{"formula": "C15 Zn2Mg", "xc": "DFT-PBEsol", "DOS within ~0.2 eV of EF [states/eV per atom]": 0.230, "isotropically averaged Drude plasma energy [eV]": 6.350, "orientation-averaged ρλ product [10⁻¹⁶ Ω m²]": 14.70}